{"formula": "monoclinic Ca2ScMoO6", "sg": "C2/m", "xc": "GGA-PBEsol", "theoretical band-gap energy [eV]": 0.00}
{"formula": "monoclinic InSbSe2", "sg": "C2/m", "xc": "HSE", "formation enthalpy [eV per atom]": -0.41}
{"formula": "Cd6S2SeTe3", "sg": "P3m1", "case": "-0.8% biaxial strain in the (10-10) plane", "xc": "r²SCAN", "atomic volume [Å³ per atom]": 30.5}
{"formula": "cubic lithia", "sg": "Fm-3m", "xc": "r²SCAN", "theoretical minimum direct band gap [eV]": 5.919}
{"formula": "tetragonal Fe6GaCd", "sg": "P4/mmm", "xc": "GGA-PBEsol", "remark": "doubtful: the cell is unstable against strain in DFT", "G_Hill [GPa]": 55.32, "aggregate Young's modulus Y (VRH) [GPa]": 149.5, "elastic tensor component C11 [GPa]": 194.8, "elastic tensor component C12 [GPa]": 160.8, "elastic tensor component C13 [GPa]": 156.8, "elastic tensor component C33 [GPa]": 178.1}
{"formula": "tetragonal RhSn2", "sg": "I4/mcm", "case": "+2% biaxial strain in the (110) plane", "xc": "HSE", "density of states within about 0.2 eV of the Fermi energy [states/eV per atom]": 0.257}
{"formula": "triclinic C24H12B2N4S4", "sg": "P-1", "case": "at 0.5 GPa", "xc": "r2SCAN+D3(BJ)", "distance from C to its farthest first-shell neighbor [angstrom]": 1.432, "volumetric change [%]": -3.947}
{"formula": "trigonal discandium carbide", "sg": "P-3m1", "case": "-1.5% biaxial strain in the (0001) plane", "xc": "OFR2", "atomic volume [Å³ per atom]": 17.3}
{"formula": "rhombohedral AgF2H", "sg": "R-3m", "case": "+2% biaxial strain in the (0001) plane, other dimensions held", "xc": "rSCAN", "electron effective mass m* [mₑ]": 0.57}
{"formula": "Zr3Pd2NiAl3", "sg": "P-62m", "case": "-1% uniaxial strain along [11-20]", "xc": "r²SCAN", "theoretical band-gap energy [eV]": 0.00}
{"formula": "rhombohedral Ta5In2C3", "sg": "R-3m", "xc": "PET-OMAD-S (machine-learned potential)", "atomic volume [Å³ per atom]": 14.4}
{"formula": "monoclinic PbTiAs2O8", "sg": "C2/m", "case": "+1.5% biaxial strain in the (010) plane", "xc": "SevenNet-l3i5 (machine-learned potential)", "atomic volume [Å³ per atom]": 15.1}